Relaxed structures from a DFT study of these cases:
- an O vacancy with added NH near the interface of amorphous Al2O3 on amorphous InGaZnO4
- an O vacancy near the interface of amorphous Al2O3 on amorphous InGaZnO4

They can include metastable forms and reference structures, such as a clean host or a free molecule. Learned potentials proposed many of the starting structures, and made any amorphous part.

A periodic cell (Al52Ga20HIn20NO157Zn20, charge +5, net moment 1 μB), relaxed in HSE06:
271
Lattice="11 0 0 0 11 0 0 0 25.6374" pbc="T T T"
O 0.212 9.905 0.232
Ga 8.291 3.727 0.257
O 7.515 9.457 0.307
O 5.518 7.157 0.369
In 2.573 3.937 0.486
Zn 6.862 0.237 0.682
Zn 3.516 0.544 0.671
Ga 5.655 5.325 0.995
In 9.377 9.074 1.03
O 8.925 5.296 1.086
In 10.911 6.12 1.112
In 3.51 7.502 1.093
O 1.359 7.711 1.117
O 5.853 3.292 1.154
O 3.809 5.375 1.358
O 9.112 2.651 1.554
Zn 0.008 2.899 1.612
O 0.421 0.963 1.73
O 3.101 2.203 1.708
O 3.277 9.891 1.707
Zn 1.408 9.664 1.795
O 0.905 4.495 2.214
O 5.765 0.321 2.392
Ga 5.657 2.156 2.514
O 9.649 7.521 2.502
O 8.755 10.59 2.459
O 6.366 5.681 2.782
Zn 8.396 5.877 2.888
Ga 10.319 0.333 3.023
O 4.313 7.761 3.068
Zn 8.75 2.917 3.384
Ga 2.808 2.063 3.498
O 0.353 9.75 3.467
In 4.249 9.947 3.531
O 7.055 2.191 3.747
O 1.09 6.764 3.766
O 4.553 2.777 3.894
Zn 4.957 4.778 3.856
Ga 10.727 7.985 3.923
Ga 1.396 4.93 3.961
In 7.357 10.978 4.07
O 9.385 4.46 4.339
Zn 2.909 7.176 4.282
In 6.031 7.417 4.271
O 10.025 1.491 4.417
O 2.939 0.485 4.469
O 1.619 3.055 4.454
O 5.988 9.479 4.532
O 3.22 5.239 4.608
O 7.938 6.95 4.906
Zn 1.513 10.111 4.986
O 2.992 8.898 5.151
Ga 5.843 2.542 5.377
Zn 10.795 3.235 5.395
O 6.194 4.374 5.464
O 8.676 10.104 5.502
O 10.643 8.182 5.726
O 6.736 1.038 5.884
O 0.853 4.925 5.946
In 8.233 5.096 5.911
O 5.134 6.943 6.146
In 2.758 4 6.334
In 9.829 0.558 6.373
In 8.656 8.276 6.519
Zn 2.951 0.908 6.564
O 4.327 2.409 6.568
Zn 0.299 6.598 6.67
O 0.821 10.76 6.682
In 3.896 8.355 6.939
O 9.935 2.576 7.049
Zn 5.682 5.399 7.247
O 9.368 6.371 7.31
O 1.885 2.429 7.393
O 4.268 10.473 7.389
In 6.486 10.831 7.47
O 1.763 7.731 7.592
O 7.473 4.394 7.756
O 7.078 8.872 7.844
Ga 0.862 9.35 7.858
O 3.996 4.577 7.988
O 8.528 0.442 8.08
In 8.165 2.539 8.433
Ga 4.467 2.556 8.467
O 6.149 1.708 8.61
O 10.188 9.124 8.634
In 0.399 2.925 8.712
Zn 8.638 5.495 8.936
O 4.166 8.307 9.052
O 5.901 6.08 9.315
O 2.019 9.79 9.323
Ga 3.951 10.263 9.26
O 3.516 1.177 9.505
O 9.602 3.819 9.557
Zn 2.288 7.684 9.567
In 6.287 8.085 9.609
Ga 4.377 5.183 9.743
O 10.96 1.199 9.774
In 9.396 10.915 9.903
O 8.426 7.06 10.143
Ga 10.044 7.963 10.084
Zn 1.631 0.439 10.184
O 4.641 3.417 10.213
O 1.851 3.736 10.166
O 5.651 10.17 10.195
O 0.559 6.966 10.315
Zn 6.216 1.173 10.505
O 8.138 1.526 10.541
O 3.252 6.246 10.836
Ga 3.17 2.602 11.048
In 1.092 5.266 11.335
O 9.82 9.4 11.291
In 9.283 2.919 11.551
O 2.152 1.28 11.812
Zn 7.834 6.383 11.904
O 3.402 9.228 11.902
Ga 4.131 7.475 11.957
O 5.956 7.691 12.001
O 5.208 1.195 12.134
Zn 5.017 10.305 12.236
O 10.847 3.968 12.284
O 8.088 4.557 12.302
O 3.632 3.674 12.725
O 10.058 1.316 12.889
N 4.958 3.716 13.049
Ga 0.903 1.224 13.132
Ga 9.829 8.956 13.085
O 8.338 7.801 13.196
Ga 2.229 9.086 13.348
O 5.338 4.89 13.382
O 0.553 8.143 13.361
Ga 5.803 2.057 13.597
O 1.182 5.492 13.636
O 3.336 7.235 13.571
Zn 3.209 5.3 13.778
Ga 6.648 8.295 13.755
O 6.157 10.074 13.919
O 1.367 10.64 13.947
O 7.537 2.461 13.958
Al 0.204 4.025 14.044
Al 8.03 4.178 14.004
O 1.206 2.622 14.245
Al 0.684 6.897 14.639
O 9.524 9.965 14.561
In 9.198 1.111 14.803
O 9.592 3.913 14.782
O 7.461 5.554 14.965
O 3.066 9.191 15.068
O 5.717 7.555 15.234
H 3.112 1.192 15.327
O 5.152 1.438 15.269
O 10.161 7.159 15.468
Al 3.629 7.528 15.497
Al 6.095 10.893 15.534
O 4.047 5.724 15.596
Al 1.874 10.316 15.713
Al 5.815 5.69 15.774
O 1.935 6.799 15.818
O 2.372 1.015 15.924
O 3.081 3.439 15.951
Al 9.821 8.92 15.969
O 7.711 0.338 16.108
Al 1.406 2.566 16.069
O 0.705 4.3 16.115
Al 8.598 6.468 16.075
O 10.598 1.891 16.289
Al 2.427 5.092 16.33
O 8.19 8.237 16.328
O 0.416 9.602 16.44
Al 4.593 2.74 16.507
O 5.833 4.015 16.589
Al 9.877 3.569 16.66
O 5.49 9.742 16.696
Al 6.5 8.222 16.929
O 8.947 5.095 17.136
O 8.155 2.746 17.162
O 6.693 6.349 17.297
O 3.926 7.738 17.37
Al 7.333 4.252 17.553
O 2.668 10.278 17.567
Al 7.865 1.102 17.736
Al 4.172 9.419 17.846
O 4.259 1.861 17.98
O 1.542 2.486 18.003
O 2.527 5.249 18.053
Al 0.944 9.542 18.18
Al 2.626 1.047 18.403
O 10.354 3.473 18.485
O 6.473 0.52 18.626
Al 2.836 6.919 18.557
O 9.334 0.748 18.666
Al 10.867 1.759 18.72
Al 1.129 4.294 18.74
O 1.423 7.934 18.665
O 6.697 8.468 18.678
O 10.216 9.057 18.663
O 0.885 0.203 18.868
O 0.081 5.718 18.912
Al 7.183 6.777 19.121
Al 9.422 5.017 19.246
O 7.489 4.641 19.263
O 8.914 6.795 19.29
Al 10.673 7.399 19.328
Al 5.132 1.419 19.548
O 4.517 9.542 19.549
Al 9.441 10.277 19.674
Al 6.314 9.894 19.824
O 3.337 0.863 20.035
O 3.561 6.707 20.147
O 5.985 2.77 20.449
O 1.862 4.196 20.402
O 6.031 6.292 20.359
O 0.433 1.913 20.464
O 7.954 10.118 20.481
Al 0.913 0.188 20.784
Al 6.202 4.545 20.764
O 1.936 9.723 20.811
O 5.66 0.337 20.945
O 9.751 4.684 20.962
Al 3.676 10.277 21.022
O 0.046 7.438 21.051
O 10.355 10.433 21.127
Al 2.937 5.407 21.151
Al 4.981 7.45 21.24
Al 1.26 2.972 21.542
O 6.205 8.757 21.454
O 4.377 4.502 21.689
Al 6.637 1.655 21.791
Al 1.594 8.165 21.782
Al 0.029 5.761 21.857
O 3.583 8.479 21.994
Al 7.589 9.631 22.137
O 8.258 2.36 22.243
O 1.817 6.298 22.183
O 7.166 4.822 22.299
Al 8.858 4.19 22.428
O 0.96 0.457 22.568
O 2.633 2.432 22.558
O 0.419 3.996 22.66
O 3.845 10.953 22.778
Al 4.126 3.267 22.911
Al 10.555 10.235 22.906
O 5.087 6.744 23.041
O 9.035 9.069 23.008
O 7.104 0.148 23.06
O 5.559 2.238 23.136
O 9.738 5.916 23.11
Al 2.435 0.822 23.332
O 0.73 8.856 23.284
Al 6.509 5.828 23.606
Al 4.119 8.148 23.636
Al 5.374 0.023 23.694
Al 8.61 1.636 23.84
Al 9.241 7.449 23.757
O 9.959 0.524 24.206
O 9.3 3.525 24.214
O 7.522 7.193 24.163
O 5.384 9.274 24.222
Al 0.077 3.912 24.346
O 4.057 3.494 24.668
O 2.825 8.087 24.781
O 2.113 0.49 24.988
Al 5.706 2.692 25.024
O 6.573 4.664 24.998
Al 1.01 8.396 25.006
Al 6.525 8.287 25.148
O 7.467 2.001 25.178
O 0.986 5.119 25.233
O 10.23 7.647 25.228
O 5.184 0.858 25.282
O 0.612 2.567 25.343
Al 0.404 0.741 25.488

A periodic cell (Al52Ga20In20O158Zn20), relaxed in r2SCAN:
270
Lattice="11 0 0 0 11 0 0 0 25.6374" pbc="T T T"
O 0.262 9.905 0.208
Ga 8.304 3.685 0.277
O 7.546 9.469 0.263
O 5.548 7.154 0.396
In 2.535 3.929 0.457
Zn 6.894 0.244 0.688
Zn 3.553 0.551 0.674
Ga 5.66 5.303 0.991
O 8.863 5.312 1.014
In 9.405 9.09 1.038
O 5.899 3.279 1.149
In 10.877 6.122 1.107
In 3.509 7.482 1.124
O 1.353 7.707 1.109
O 3.809 5.352 1.302
O 3.068 2.204 1.647
O 9.124 2.647 1.595
O 0.415 0.946 1.723
Zn 0.027 2.88 1.66
O 3.305 9.879 1.675
Zn 1.434 9.653 1.807
O 0.887 4.524 2.149
O 5.803 0.345 2.354
O 8.772 10.608 2.423
O 9.623 7.502 2.487
Ga 5.807 2.175 2.558
O 6.35 5.633 2.776
Zn 8.388 5.794 2.892
Ga 10.339 0.31 3.059
O 4.256 7.705 3.086
O 0.358 9.715 3.45
Ga 2.827 2.06 3.45
Zn 8.884 2.897 3.49
In 4.221 9.924 3.559
O 1.092 6.765 3.722
O 7.167 2.166 3.811
O 4.576 2.761 3.837
Zn 4.947 4.765 3.912
Ga 1.313 4.915 3.948
Ga 10.697 7.947 3.932
In 7.343 10.948 4.075
O 9.352 4.602 4.192
O 1.539 3.04 4.259
In 6.022 7.344 4.276
O 2.888 0.47 4.391
Zn 2.899 7.144 4.384
O 6.017 9.388 4.382
O 10.073 1.462 4.455
O 3.178 5.198 4.583
O 7.905 6.929 4.995
Zn 1.498 10.09 5.011
O 3 8.901 5.168
Ga 5.714 2.521 5.43
O 8.693 10.08 5.447
O 6.185 4.32 5.467
Zn 0.122 2.939 5.631
O 6.254 0.824 5.723
O 10.631 8.164 5.717
O 0.816 4.943 5.89
In 8.316 5.027 5.928
O 4.989 6.878 6.092
In 2.717 4.156 6.442
In 9.737 0.525 6.467
O 4.124 2.509 6.533
Zn 2.791 0.965 6.631
In 8.635 8.279 6.608
Zn 0.293 6.607 6.725
O 0.771 10.755 6.676
O 9.739 2.606 6.995
In 3.947 8.402 7.011
O 1.519 2.456 7.061
Zn 5.754 5.521 7.3
O 9.406 6.323 7.314
O 4.026 10.563 7.398
In 6.255 10.885 7.534
O 1.794 7.732 7.573
O 6.829 8.851 7.681
O 7.433 4.486 7.772
Ga 0.827 9.329 7.859
O 8.275 0.474 7.987
O 4.038 4.653 8.03
O 6.019 1.843 8.476
In 8.048 2.575 8.494
Ga 4.382 2.705 8.454
O 10.132 8.941 8.475
In 0.227 2.737 8.757
Zn 8.674 5.519 8.986
O 4.139 8.471 9.104
O 3.307 1.409 9.339
O 5.967 6.25 9.294
Ga 3.674 10.467 9.308
O 1.841 9.842 9.39
O 9.488 3.788 9.56
Zn 2.345 7.667 9.575
O 10.439 1.03 9.706
In 6.376 8.325 9.735
O 1.705 3.763 9.768
Ga 4.538 5.243 9.825
In 8.661 10.706 10
Ga 10.204 8.009 10.105
O 8.628 7.045 10.212
O 5.367 10.509 10.172
O 4.625 3.442 10.263
O 0.672 6.922 10.341
Zn 5.852 1.531 10.538
O 7.792 1.691 10.55
Zn 0.773 10.97 10.569
O 3.36 6.327 10.759
Ga 2.847 2.656 10.893
O 10.363 9.502 11.302
In 1.214 5.15 11.358
In 9.222 2.775 11.547
O 1.872 1.189 11.598
Zn 8.288 6.397 12
Ga 4.121 7.502 11.99
O 5.931 7.868 11.978
O 3.379 9.241 11.98
O 10.969 3.613 12.114
O 2.696 3.96 12.248
Zn 4.992 10.401 12.221
O 4.974 1.317 12.255
O 8.378 4.596 12.37
O 10.071 1.194 12.918
O 8.454 7.979 13.105
Ga 9.98 9.114 13.086
Ga 0.941 1.311 13.152
Ga 2.226 9.211 13.401
O 5.128 3.857 13.476
O 0.636 8.24 13.501
Ga 5.792 2.119 13.635
O 0.693 5.54 13.614
O 3.437 6.944 13.554
Zn 3.49 4.928 13.654
Ga 6.715 8.352 13.672
Al 0.066 3.942 13.844
O 7.59 2.416 13.854
O 6.151 4.773 13.929
O 6.202 10.125 13.889
Al 7.973 4.203 14.038
O 1.542 10.803 14.04
O 1.102 2.639 14.377
O 9.605 10.02 14.615
Al 0.682 6.893 14.679
In 9.234 1.187 14.847
O 9.59 3.732 14.836
O 7.788 5.696 15.039
O 3.124 9.124 15.057
O 5.835 7.554 15.172
O 5.266 1.437 15.31
Al 3.692 7.423 15.396
Al 6.151 10.898 15.518
Al 5.961 5.633 15.597
O 4.17 5.669 15.58
O 10.275 7.231 15.665
O 2.007 6.715 15.773
Al 2.045 10.403 15.781
O 3.107 3.429 15.896
Al 9.92 8.989 16.029
O 7.761 0.327 16.135
Al 1.458 2.53 16.157
Al 8.728 6.543 16.245
O 2.329 1.013 16.343
Al 2.537 5.069 16.313
Al 4.63 2.724 16.436
O 8.274 8.319 16.408
O 0.545 9.624 16.439
O 10.625 1.86 16.496
O 0.767 4.267 16.48
O 5.899 4.006 16.577
Al 9.942 3.564 16.721
O 5.553 9.727 16.683
Al 6.56 8.203 16.876
O 8.163 2.74 17.212
O 9.017 5.082 17.232
O 6.789 6.353 17.289
O 4.029 7.669 17.348
Al 7.352 4.263 17.553
O 2.784 10.121 17.645
Al 7.889 1.09 17.747
Al 4.292 9.325 17.868
O 4.347 1.927 17.968
O 2.652 5.239 18.055
Al 2.676 1.034 18.202
O 1.597 2.53 18.153
Al 1.05 9.518 18.158
Al 2.906 6.901 18.518
O 6.497 0.473 18.646
Al 10.908 1.74 18.647
O 10.326 3.445 18.574
Al 1.152 4.296 18.579
O 10.274 9.037 18.627
O 9.341 0.72 18.695
O 1.474 7.893 18.665
O 6.719 8.469 18.665
O 0.918 0.173 18.845
O 0.115 5.716 18.901
Al 7.209 6.775 19.096
Al 9.464 4.996 19.221
O 7.483 4.654 19.279
O 8.944 6.801 19.294
Al 10.724 7.386 19.298
Al 5.142 1.423 19.508
O 4.584 9.432 19.612
Al 9.487 10.241 19.648
Al 6.367 9.895 19.814
O 3.392 0.808 19.932
O 3.575 6.732 20.153
O 6 2.773 20.436
O 1.832 4.24 20.371
O 6.048 6.321 20.355
O 0.411 1.868 20.478
O 8.004 10.079 20.486
Al 0.938 0.172 20.735
Al 6.223 4.56 20.721
O 1.968 9.704 20.794
O 5.697 0.336 20.947
O 9.753 4.702 20.963
O 0.08 7.428 21.038
Al 3.695 10.286 20.977
Al 2.942 5.404 21.108
O 10.397 10.375 21.113
Al 4.984 7.495 21.197
Al 1.26 2.981 21.465
O 6.244 8.751 21.513
O 4.388 4.5 21.655
Al 6.645 1.67 21.761
Al 0.059 5.745 21.83
Al 1.633 8.148 21.764
O 3.595 8.478 22.015
Al 7.634 9.623 22.142
O 8.274 2.344 22.222
O 1.848 6.285 22.192
O 7.183 4.817 22.277
Al 8.87 4.174 22.411
O 2.645 2.422 22.491
O 0.998 0.403 22.555
O 0.429 3.966 22.642
O 3.874 10.961 22.755
Al 4.13 3.264 22.875
Al 10.604 10.211 22.887
O 5.092 6.726 23.038
O 9.071 9.054 23.019
O 7.147 0.143 23.08
O 5.587 2.26 23.115
O 9.777 5.907 23.116
Al 2.459 0.829 23.307
O 0.763 8.823 23.279
Al 6.51 5.811 23.581
Al 4.135 8.117 23.641
Al 5.396 10.995 23.685
Al 8.606 1.59 23.816
Al 9.255 7.43 23.76
O 9.984 0.513 24.191
O 9.295 3.513 24.199
O 7.533 7.172 24.158
O 5.39 9.257 24.235
Al 0.067 3.919 24.326
O 4.036 3.462 24.639
O 2.845 8.063 24.79
O 2.146 0.523 24.974
Al 5.71 2.701 25.005
O 6.524 4.635 24.952
Al 1.032 8.377 25.004
O 7.487 1.986 25.174
O 0.967 5.153 25.184
O 10.233 7.653 25.228
Al 6.545 8.274 25.155
O 5.203 0.857 25.253
O 0.605 2.58 25.344
Al 0.431 0.744 25.485
